Calculated properties

We ran DD-r²SCANH on monoclinic ordered Sn₀.₁Ge₀.₁Si₀.₈ (No. 8) and found that its theoretical electronic band gap is 0.87 eV.
We ran PBEsol on HSE06 bands+SOC on rhombohedral AgBa₂P (No. 166) and found that its mean mobility of electrons over crystal directions at room temperature is 130.7 cm2/V·s, its μe in the basal plane at room temperature is 135.0 cm2/V·s and its electron mobility parallel to c at room temperature is 122.0 cm2/V·s.